Computed values

| formula | symmetry | functional | magnetic moment [μ_B/atom] |
|---|---|---|---|
| hexagonal uranium cobalt boride (U5Co6B2) | P6/mmm | DFT-r2SCAN | 0.16 |
| monoclinic MnTa2O5F2 | C2/c | r2SCAN+U | 0.00 |